1. rhombohedral RaBaSe₂ in R3̄m, No. 166: r2SCANh magnetic moment per atom 0.00 Bohr magnetons per atom
2. half-Heusler LiAuSb: DFT-r2SCAN magnetic moment per atom 0.00 Bohr magnetons per atom
3. Cs2NaPbCl6 in Fm-3m: r2SCAN+rVV10 (remark: the magnetic order is undecided) magnetic moment per atom 0.00 Bohr magnetons per atom
4. Cs2Mg5Pb3 in I4/mmm: DFT-r2SCAN magnetic moment per atom 0.00 Bohr magnetons per atom
5. tetragonal HfCuPO in P4/nmm, No. 129: DFT-HSE06 magnetic moment per atom 0.00 Bohr magnetons per atom
6. hexagonal ZrRuSi in P6̄2m, No. 189: DFT-PBE magnetic moment per atom 0.00 Bohr magnetons per atom
7. tetragonal K₂CuNiF₆ in I4/mmm, No. 139: r2SCAN+U magnetic moment per atom 0.00 Bohr magnetons per atom
8. Pb2SiS4 in P21: DFT-PBE magnetic moment per atom 0.00 Bohr magnetons per atom
9. Cs2AgAlC6 in Imm2: DFT-r2SCAN magnetic moment per atom 0.00 Bohr magnetons per atom
10. rhombohedral Sr₂NiMnO₆ in R3̄m, No. 166: DFT-r2SCAN (remark: the magnetic order is undecided) magnetic moment per atom 0.30 Bohr magnetons per atom
11. MgCd4TeSe4 in I-4: DFT-r2SCAN magnetic moment per atom 0.00 Bohr magnetons per atom
12. trigonal BaHgPb in P3m1, No. 156: DFT-r2SCAN magnetic moment per atom 0.00 Bohr magnetons per atom
13. orthorhombic La₄O₄S₃ in Amm2, No. 38: vdW-DF-cx magnetic moment per atom 0.00 Bohr magnetons per atom
14. tetragonal Ac₂NiCrO₆ in I4/m, No. 87: r2SCAN+U magnetic moment per atom 0.40 Bohr magnetons per atom
15. tetragonal LiVH₂ in P4/mmm, No. 123: DFT-r2SCAN magnetic moment per atom 0.00 Bohr magnetons per atom
16. KBiSI2 in P21/m: DFT-r2SCAN magnetic moment per atom 0.00 Bohr magnetons per atom